Q: What does r2SCAN+rVV10 give for initially unpassivated 4H-SiC(11-20) with 18.6 nm⁻² adsorbed Cl (1.07 nm² cell) (remark: a rebuilt layer, which a real surface needn't reach; from a provisional projection)?
A: The mean ICOHP of the intact back bonds to Si before the modification (lifted surface C bonded to 1 Cl of the added atoms) is -9.28 eV and the mean ICOHP of the intact back bonds to Si after the modification (lifted surface C bonded to 1 Cl of the added atoms) is -7.08 eV.

Task: estimate the r2SCAN+rVV10 result for bare 2×2-reconstructed Si(111) containing adatoms and rest atoms, following fluorine adsorption to 5.2 × 10¹⁴ cm⁻² (1.53 nm² cell) (remark: a rebuilt layer, which a real surface needn't reach; from a provisional projection).
Answer: mean ICOHP of the intact back bonds to Si before the modification (surface Si bonded to 1 F of the added atoms) -4.74 eV and mean ICOHP of the intact back bonds to Si after the modification (surface Si bonded to 1 F of the added atoms) -4.91 eV

Task: estimate the r2SCAN+rVV10 result for (010)-oriented NiSi (Pnma axes, b shortest) with 10.6 sulfur atoms per square nanometer adsorbed on its previously bare surface (1.13 nm² cell) (remark: a rebuilt layer, which a real surface needn't reach; from a provisional projection; the starting surface has a lower form).
Answer: mean ICOHP of the intact back bonds to Si before the modification (surface Ni bonded to 2 S of the added atoms) -2.17 eV and mean ICOHP of the intact back bonds to Si after the modification (surface Ni bonded to 2 S of the added atoms) -2.09 eV

Task: estimate the r2SCAN+rVV10 result for Si–Co–Si-terminated CoSi2(111) dosed from the pristine state to 8.2 adsorbed I per nm² (1.10 nm² cell) (remark: from a provisional projection).
Answer: mean ICOHP of the intact back bonds to Si before the modification (surface Co bonded to 1 I of the added atoms) -2.06 eV and mean ICOHP of the intact back bonds to Si after the modification (surface Co bonded to 1 I of the added atoms) -1.93 eV